We ran optB88-vdW on a Ta substitutional on Nb (TaNb) in δ′-niobium nitride [P6<sub>3</sub>/mmc] (x_Ta = 25%) and found that its density of states within about 0.4 eV of the Fermi level is 0.204 states/eV per atom. When the ordered Mg<sub>0.5</sub>Zn<sub>0.5</sub>Se(11-20) surface [P3m1] (6.1-Å-thick slab) is calculated with PBEsol, the electron affinity is 3.48 eV. We ran r2SCAN on the In<sub>5</sub>P<sub>3</sub>Bi<sub>2</sub>(100) surface [I-4m2] (8.8-Å-thick slab) and found that its electron affinity is 4.06 eV. We ran revPBE on the titanium niobium nitride Ti<sub>4</sub>NbN<sub>5</sub> [R-3m] and found that its density of states within about 0.4 eV of the Fermi level is 0.444 states/eV per atom. We ran PBEsol0 on WMoSSe3 [P3m1] (under -2% of biaxial strain in the (0001) plane) and found that its calculated widest gap near the Fermi level is 2.046 eV and its calculated gap between filled and empty levels is 2.046 eV. When the iridium platinum nickel silicide Ir<sub>2</sub>PtNiSi<sub>4</sub> [Pm] is calculated with MACE-MPA-0 (machine-learned potential), the bulk modulus is 191 GPa. When a neutral Sr vacancy (VSr) (site 2 of 2) in strontium magnesium zinc nitride Sr<sub>4</sub>MgZnN<sub>4</sub> [Cmmm] (30-atom simulation cell, with respect to the elemental phases) is calculated with PBEsol (remark: doubtful), the formation energy is 5.01 eV. When ordered Mg<sub>0.25</sub>Cd<sub>0.75</sub>O [P-43m] is calculated with RPBE, the volume is 16.3 Å³ per atom. We ran LDA on the (100) surface of PtNiGe2 [Pmn21] (5.3 Å film) and found that its mean distance to the nearest neighbour is 2.346 Å, its distance between the film's outermost nuclei is 3.534 Å and its shortest distance between two atoms is 2.276 Å. When Pt<sub>3</sub>SnS<sub>3</sub>Se<sub>3</sub>Te<sub>2</sub> [Pm] is calculated with PBEsol, the mean distance from Pt to its 6 nearest neighbours is 2.489 Å and the mean distance from Sn to its 6 nearest neighbours is 2.797 Å. When neutral Li in an interstitial position (Li<sub>i</sub>) in α-germanium nitride (periodic cell with 28 atoms) is calculated with PBE, the largest shift of a host atom is 0.214 Å. When ordered Sc<sub>0.5</sub>Ga<sub>0.5</sub>N [P3m1] is calculated with HSE06, the calculated smallest direct gap is 3.431 eV.